Calculated properties

Q: What does B2GP-PLYP-D3(BJ)//ωB97X-D3(BJ) give for the gas-phase dissociative ionization e⁻ + Sb(vinyl)Cl2 → Sb(vinyl)Cl + Cl⁺ + 2 e⁻ (remark: not checked against measurements)?
A: The thermochemical onset at 0 K is 16.22 eV.

Q: What does transition-state theory on r²SCAN+rVV10 give for the reaction WCl4* + H2 → WHCl3* + HCl on amorphous Al2O3 with 7.2 OH per nm², carrying the product of O-H* + WCl5 → O-WCl4* + HCl (1.11 nm² cell, gas at 10 Pa) (remark: not checked against measurements; one patch of a glass that a learned potential made; the precursor's own reaction is doubtful; the slab has a lower form)?
A: The log10 of the net rate per site in s⁻¹ at 150 °C, for this reaction in the absence of competing ones is -10.0, the log10 of the net rate per site in s⁻¹ at 250 °C, for this reaction in the absence of competing ones is -7.6, the log10 of the net rate per site in s⁻¹ at 350 °C, for this reaction in the absence of competing ones is -6.0 and the log10 of the net rate per site in s⁻¹ at 450 °C, for this reaction in the absence of competing ones is -4.8.

Q: What does rev-vdW-DF2 give for the SiFI* → SiF* + I* step on the Si-terminated PtSi(011) slab (axes b < a < c)?
A: The Si–I distance in the transition state, breaking bond is 2.93 Å, the magnitude of the TS imaginary frequency with the slab atoms held fixed is 19 cm-1, the transition-state net Bader charge of the adsorbate is 0.14 e and the ZPE difference between transition state and initial state is -0.01 eV.

Q: What does r²SCAN+rVV10 give for the reaction Ta-O + H2O → Ta-OH + H-O of one molecule with one Ta-O bond in non-crystalline Ta2O5 (at one 2.05 Å bond picked as typical, with the attacked Ta bonded to 6 O, and the leaving O to 3 Ta at angles of 108° and 124° to the bond, at the transition state) (remark: a learned potential made the glass; other bonds change too; the attacked bond doesn't fully break; a higher saddle may lie on the way)?
A: The interatomic distance from the attacked Ta center to the leaving-group O is 2.36 Å, the Ta···O separation of the attacked centre and the guest molecule's O is 2.58 Å, the distance between the O of the molecule and the transferred H is 1.37 Å and the O(leaving)–H(transferred) distance is 1.07 Å.

Q: What does DD-PBE0 give for an interstitial O2 molecule in amorphous In-Ga-Zn oxide (In:Ga:Zn = 1:1:4) (mean over sites beside voids) (remark: a learned potential made the glass; not checked against measurements, and a related check on crystals missed)?
A: The correlation energy U including structural relaxation is 0.51 eV.

Task: estimate the LAK + defect scattering theory result for interstitial Ni in Ni5Al3 in Cmmm (with the a axis shorter than b) (remark: not checked against measurements; a host atom left its site as it relaxed).
Answer: isotropic average of the dilute-limit defect resistivity per at.% 26.2 μΩ cm per at.%

Q: What does LAK give for Mo3Re2C in P4132 (r2SCAN structure)?
A: The ρ₀λ product (constant mean free path approximation) is 19.3 ×10⁻¹⁶ Ω m².

Q: What does DFT-r2SCAN give for an O atom (bonded to 3 In; 2.85 Å from the defect) at interstitial H (charge +1; as a hydroxyl; nearest metals Ga at 2.4 Å, In at 2.5 Å, Ga at 2.5 Å, In at 2.5 Å and In at 2.6 Å) in amorphous In-Ga mixed oxide with a molar In-to-Ga ratio of 3:1 (remark: not checked against measurements; a learned potential made the glass; the structure isn't a minimum in HSE06; without the cell's charged background, about 0.2 eV higher per unit of positive charge; with the core hole its sign may differ)?
A: The O 1s BE shift (initial state only) vs. mean O BE of the defect-free film is -0.29 eV and the initial-state ΔBE(O 1s) vs. the same atom without the defect is 0.12 eV.